Tl2Li2SnS4 (space group Ibam) / DFT (PBEsol) / theoretical density 5.318 g/cm^3 / average nearest-neighbor distance ⟨d_NN⟩ 2.590 Å / unit-cell parameter a 5.717 Å / length of lattice vector b 10.99 Å / c-axis length 13.31 Å / mean distance between the lithium site and the 6 closest atoms 2.626 Å